First-principles data

Crystal; Space group; Case; Functional; Remark; Result
Ir2TiAl4; R-3m; on the lattice of Ir2CuAl4; DFT-LDA; -; average DOS within approximately ±0.2 eV of the Fermi level 0.333 states/eV per atom
calcium copper boride CaCu3B; P-6m2, hexagonal; -; MACE-MPA-0 (machine-learned potential); -; lowest optical phonon frequency at Γ (imaginary shown as negative) 98.81 cm-1
Pt3RhCu2Al6 intermetallic; I4mm, tetragonal; +2% biaxial strain in the (001) plane; r²SCAN+D3(BJ); -; atomic volume 13.8 Å³/atom
RuSbS; P2_1/c, monoclinic; -; DFT (PBEsol); without LO-TO splitting; highest phonon wavenumber at q = 0 (without LO–TO splitting) 425 cm-1
MgAu2Sn; Fm-3m; -; HSE06 hybrid DFT; -; "average DOS within approximately ±0.2 eV of the Fermi level 0.299 states/eV per atom; avg. Fermi velocity vF 10.98 10⁵ m/s; c11 79.93 GPa; c12 86.55 GPa; c44 7.72 GPa"
Hf2ZrRh intermetallic; P4/mmm, tetragonal; -1.6% uniaxial strain along [110]; HSE06 hybrid DFT; -; atomic volume 19.8 Å³/atom
Sn5S2Se2Te; R3m, rhombohedral; +1.2% biaxial strain in the (10-10) plane; PET-OMat-S (machine-learned potential); without LO-TO splitting; highest phonon wavenumber at q = 0 (without LO–TO splitting) 213 cm-1
CsKPF6; P3m1, trigonal; -; r2SCAN meta-GGA; doubtful: it relaxed to a cell whose proportions differ from the given one's by over 8%; atomic volume 16.3 Å³/atom
Li3Ga; Fm-3m; at 3 GPa; HSE06 hybrid DFT; without LO-TO splitting; highest phonon wavenumber at q = 0 (without LO–TO splitting) 422 cm-1
Mg3Y6Al2In intermetallic; Immm, orthorhombic; -; DFT-LDA; -; atomic volume 23.9 Å³/atom
titanium nitride Ti4N; Cmmm, orthorhombic; -; HISS; -; average DOS within approximately ±0.2 eV of the Fermi level 0.261 states/eV per atom
TiTaNb2; F-43m; on the lattice of TiTaW2; TPSS; -; "average DOS within approximately ±0.2 eV of the Fermi level 1.635 states/eV per atom; avg. Fermi velocity vF 4.456 10⁵ m/s"
Ga2Te5; I4/m; +1.5% uniaxial strain along [100]; r2SCAN meta-GGA; -; "energy difference ΔE with respect to the unstrained lattice 0.822 meV/atom; uniaxial stress (+ tensile, − compressive) 0.537 GPa"
BeCu2Br2Cl2; Fmm2, orthorhombic; -; PET-OMat-S+D3(BJ) (machine-learned potential); -; bulk modulus K 34 GPa
LaY3Rh4 intermetallic; Cm, monoclinic; -; DFT (PBEsol); -; bulk modulus K 99 GPa
InCu2Sn4 intermetallic; R-3m, rhombohedral; +2% biaxial strain in the (11-20) plane; HSE06 hybrid DFT; -; lowest optical phonon frequency at Γ (imaginary shown as negative) 48.57 cm-1